Computed values

When a Hf atom (in C11H24HfN3; bonded to 3 N and 5 C, and to 2 O of the surface) of reacted HfCp(NMe2)3 (split into C9H17HfN2 (on O) and C2H7N (with H from the slab, with no bond to the surface)) on amorphous HfO2 surface at a coverage of 6.7 OH per nm² (coverage = 0.84/nm2) is calculated with r²SCAN ΔSCF on r²SCAN+rVV10 geometries (remark: its lab check passed, but had no case like this; one small patch, and a learned potential made the glass; other products may be lower; less sure for a transition metal in a compound), the hafnium 4f7/2 core-electron binding energy shift (ΔCEBE) from the same level in the substrate is -0.58 eV, the initial-state contribution to the substrate-referenced hafnium 4f7/2 binding-energy shift is -0.47 eV and the screening component of the substrate-referenced hafnium 4f7/2 binding-energy shift is -0.11 eV.